At the HSE06+D3(BJ) level, a 2D sheet of Hf2PSe2 (space group #166) (1 layer) shows a DOS near EF (about ±0.2 eV) of 0.243 states/eV per atom.
At the r2SCAN meta-GGA level, Os substituting for Ru in La3Ru (space group Pnma) (1 in 8) shows a substitution energy of 0.33 eV.